The reaction [C4H9S]* + Ru(tmm)(CO)3 → [C4H9S]Ru(tmm)(CO)2* + CO (Ru(tmm)(CO)3 = tricarbonyl(trimethylenemethane)ruthenium) at a full inhibitor layer of butanethiol (bound by BuSH → C4H9S* + H*; 0.8 per nm²) on bare amorphous HfO2 (1.19 nm² cell) was studied in r2SCAN+rVV10 (remark: not checked against measurements; one patch of a glass that a learned potential made), where its reaction energy before product desorption, relative to the separated reactants equals -0.43 eV and its reaction energy between isolated reactants and isolated products equals -0.18 eV.